Q: What does r2SCAN meta-GGA give for B2PAs in Pmc21 (+2.4% biaxial strain in the (001) plane, other dimensions held) (remark: without LO-TO splitting)?
A: The highest optical phonon frequency at Γ is 748 cm^-1.

Q: What does r2SCAN meta-GGA give for MgGa₂Se₄ in Fd3̄m (remark: without LO-TO splitting)?
A: The highest optical phonon frequency at Γ is 287 cm^-1.

Task: estimate the DFT (PBEsol) result for SrMgZnN₂ in I4mm (remark: without LO-TO splitting).
Answer: highest optical phonon frequency at Γ 729 cm^-1

Task: estimate the PET-MAD-S 1.6 (machine-learned potential) result for LiK2BiBr6 in R-3 (on the lattice of LiK2BiCl6) (remark: without LO-TO splitting).
Answer: highest optical phonon frequency at Γ 327 cm^-1

Q: What does r2SCAN meta-GGA give for Sn₄S₅ in I4/m ((110)-plane biaxial strain: -1.2%) (remark: without LO-TO splitting)?
A: The highest optical phonon frequency at Γ is 205 cm^-1.

Task: estimate the PET-OMAD-S+D3(BJ) (machine-learned potential) result for In3Ga2Al2As7 in R3m (remark: without LO-TO splitting).
Answer: highest optical phonon frequency at Γ 371 cm^-1

Task: estimate the r2SCAN meta-GGA result for SnSe2 in P21 (remark: without LO-TO splitting).
Answer: highest optical phonon frequency at Γ 248 cm^-1

Q: What does DFT (PBEsol) give for Sc6AlGaSi4 in C2/m (+0.8% biaxial strain in the (001) plane) (remark: without LO-TO splitting)?
A: The highest optical phonon frequency at Γ is 389 cm^-1.

Task: estimate the DFT (PBEsol) result for MgCu2GeTe4 in I-42m (remark: without LO-TO splitting).
Answer: highest optical phonon frequency at Γ 259 cm^-1

Task: estimate the PET-MAD-S 1.6 (machine-learned potential) result for Zr₇In in Fm3̄m (remark: without LO-TO splitting).
Answer: highest optical phonon frequency at Γ 171 cm^-1

Task: estimate the DFT (PBEsol) result for HfMoVN₃ in Imm2 (remark: without LO-TO splitting).
Answer: highest optical phonon frequency at Γ 642 cm^-1

Q: What does DFT (PBEsol) give for Ti₂IrNi₃ in R3̄m (remark: without LO-TO splitting)?
A: The highest optical phonon frequency at Γ is 406 cm^-1.